MACE-MPA-0 (machine-learned potential) run on BN, two-dimensional (2D) nanosheet, +0.75% biaxial strain in its plane finished: E(ε) − E(0) = 2.492 meV/atom, average in-plane stress (tensile positive) = 1.934 N/m